First-principles data

r2SCAN run on cubic Sr2Ca6Pt in Fm-3m finished: mean interband ε2 from 800 to 2500 nm = 27
r2SCAN run on ScCuSi in P-62m finished: permittivity at 633 nm (ε1) = 6.0, permittivity at 633 nm (ε2) = 19
r²SCAN shifted to the HSE06 gap + SOC run on BaBiZnF7 in P21/c finished: onset of direct absorption at 1 per μm = 5.87 eV, computed onset above band gap = 0.02 eV, onset of direct absorption at 10 per μm = 5.88 eV, direct absorption at 589 nm = 0.00 per μm, efficiency of an ideal solar cell 0.5 μm thick by direct absorption = 0.0 %
r²SCAN shifted to the HSE06 gap run on monoclinic Ba3Eu2Si2N6 in C2/c finished: refractive index at long wavelengths = 2.69, electronic permittivity = 7.23, refractive index at 589 nm = 1.87, birefringence at long wavelengths = 0.172, birefringence at 589 nm = 0.299, onset of direct absorption at 1 per μm = 1.18 eV
r2SCAN run on monoclinic NaYbP2O7 in P21/c finished: nearest neighbours (P–O) = 1.50 Å, nearest neighbours (Yb–O) = 2.14 Å, nearest neighbours (Na–O) = 2.44 Å
r²SCAN+rVV10 run on monoclinic C2H6ClNO4S2 in P21/c finished: hole mass (at 3° from [10−1]) = 18 m_e, hole mass (along b) = 36 m_e
r²SCAN+U run on trigonal nickel tantalate in P321 finished: nearest neighbours (Ta–O) = 1.90 Å, nearest neighbours (Ni–O) = 2.04 Å
r²SCAN+U run on Mn7Sb(PO4)12 in P1 finished: mean Bader charge (Mn) = 2.17 e, mean Bader charge (Sb) = 3.33 e, mean Bader charge (P) = 3.90 e, mean Bader charge (O) = -1.36 e
r2SCAN run on Y2RuCuC in P4/mmm finished: absorption of a small sphere in water (400 to 700 nm) = 19 μm²/μm³, absorption of a small sphere in water (700 to 1350 nm) = 7.9 μm²/μm³
r2SCAN run on orthorhombic Ca5LaPt6 in Cmmm finished: states at Fermi level with spin-orbit coupling = 0.25 per eV per atom, cohesive energy with spin-orbit coupling = 4.69 eV/atom
r²SCAN+rVV10 run on trigonal Rb2LiRhCl6 in P-3m1 finished: energy above hull = 0.0 meV/atom, cohesive energy = 3.48 eV/atom, density = 3.36 g/cm³
r2SCAN run on hexagonal strontium fluoride in P-62m finished: mean Bader basin volume (Sr) = 15.7 Å³, mean Bader basin volume (F) = 14.0 Å³